Simulation summary

Within r2SCAN+rVV10, ScMnInBi3 in P-3m1 is found to have a magnetic moment per atom of 0.00 Bohr magnetons per atom.